Within r²SCAN+rVV10, ferroelectric orthorhombic (Pca2_1) Hf₀.₅Zr₀.₅O₂(111) sandwiched between short-circuited Pt(111) electrodes (6 cation layers, ordered cation arrangement, fcc platinum pseudomorphic to the film, single ferroelectric domain, abrupt junctions, P relative to centrosymmetric cubic fluorite) (remark: this method missed its lab check; an electrode reconstructed; includes any change in the interface's bonding) is found to have a change in electron barrier height on polarisation reversal (pointing away from the electrode minus towards it) of -0.01 eV, a ferroelectric modulation of the electron barrier height after scaling to a thick film (polarisation away from minus towards the electrode) of -0.01 eV and an effective screening length of the electrodes of -0.002 angstrom.

a shorted capacitor of wurtzite GaN (0001) between C-ended TaC(111) electrodes (8 cation planes thick, rock-salt TaC strained to fit the film, single domain) was studied in PBEsol with a finer k-mesh on r²SCAN+rVV10 geometries (remark: the same calculation in r2SCAN+rVV10 missed its lab check; an interface reacted; includes any change in the interface's bonding), where its change in electron barrier height on polarisation reversal (pointing away from the electrode minus towards it) equals -0.76 eV.